Compound, Symmetry, System, Theory, Remark, Result
elementary step Al(CH3)3* → Al(CH3)2* + CH3* over the Al termination of Al3Ti(110) in the presence of preadsorbed fluorine (15.0 atoms/nm²), -, 1.4 nm² cell, r2SCAN+rVV10//rev-vdW-DF2, the same calculation in rev-vdW-DF2 missed its lab check on clean surfaces' barriers; the surface itself rearranges; the layer rearranges into a lower form than its reference; the layer has a lower arrangement that the search missed; the saddle has no imaginary mode on a rigid slab; may include a further rebuilding of the surface; the saddle is mainly another motion than the bond's breaking, reverse activation barrier from the separately adsorbed products 2.26 eV
"aqueous conversion of [Hf(C3H4O3)(H2O)6]²⁺ (dodecahedral, singlet, ligand bound by 1 alcohol O and 1 carboxyl O) to [Hf(C3H5O3)(OH)(H2O)5]²⁺ (dodecahedral, singlet, ligand bound by 1 alcohol OH and 1 carboxyl O, protonated at coordinated alcohol O)", -, "balanced by liquid water; ligand, in any protonation state: L-lactate", ωB97M-V/SMD//B3LYP-D4 with no outer waters, not checked against measurements, standard Gibbs energy change at 25 °C 4.9 kJ/mol
non-crystalline In–Ga–Zn oxide with [In]:[Ga]:[Zn] = 1:2:1, -, "O atom (bonded to 2 Ga and 2 Zn; 2.80 Å from the defect) at an O vacancy holding two H (charge 0; as two H on metals; the missing O was bonded to 2 Ga and 1 Zn; nearest metals Ga at 1.7 Å, Zn at 2.6 Å, Ga at 2.6 Å, Ga at 3.1 Å and Ga at 3.1 Å)", DFT (r2SCAN), not checked against measurements; a learned potential made the glass; includes a lasting rearrangement of the glass; with the core hole its sign may differ, initial-state O 1s binding-energy shift (relative to its element's mean in the defect-free film) -0.25 eV; initial-state O 1s binding-energy shift (relative to the same atom without the defect) -0.59 eV
a-InZnO (In:Zn = 1:2), -, "O atom (bonded to 3 In; 3.32 Å from the defect) at an O vacancy (charge 0; the missing O was bonded to 2 In and 2 Zn; nearest metals In at 1.8 Å, Zn at 1.8 Å, Zn at 2.5 Å, In at 2.7 Å and Zn at 3.1 Å)", HSE06 on r2SCAN geometries, "such values missed their lab check; a learned potential made the glass; the sign means little, as η is near 1", quadrupole coupling C_Q of ¹⁷O 4.01 MHz
W, Pm-3n, "Nb migration by the vacancy mechanism, on W's site, paired with a vacancy of W", DFT (r2SCAN), this method missed its lab check on differences between solutes, activation energy of diffusion with equilibrium vacancies 6.88 eV; activation energy of diffusion at a fixed vacancy concentration 3.12 eV
hexagonal La2O3, P-3m1, "Sb_La, net spin 0 μB at charge +2 and 1 μB at charge +1, in a metastable form at charge +1", HISS, "one charge is never the lowest (negative U); one vibration describes it poorly; the host also self-traps holes; such barriers missed their lab check, and real ones can be far lower", classical capture barrier from the configuration-coordinate curves (hole capture at charge +1) 0.62 eV; Marcus capture barrier (hole capture at charge +1) 0.34 eV
clean AlN(10-10), -, "neutral Ca atom on Al's site, 1.23 nm² cell", r2SCAN+rVV10, includes a rearrangement of the surface, Bader charge of the Ca atom (in the top atomic layer) 1.53 e; Bader charge of the Ca atom (in the second atomic layer) 1.45 e; Bader charge of the Ca atom (in the third atomic layer) 1.42 e; Bader charge of the Ca atom (in the fourth atomic layer) 1.42 e
ordered Hf0.5Zr0.5O2, Pc, "Y_Zr–Ta_Hf center, polar orthorhombic phase, Hf and Zr in alternate (001) planes, charge -1, spin 1/2, about C1 symmetry, nucleus: Ta with 7 O at 1.95 to 2.29 Å, part of the defect and with the most spin", hybrid DFT (HSE06), "transition-metal guests' couplings missed their lab check; the orbital term is left out, and may be large; the isotropic part lacks core polarization; in a test radical the isotropic part was over 25% off the all-electron value", axial ¹⁸¹Ta hyperfine coupling b (A∥ = a + 2b) -73.2 MHz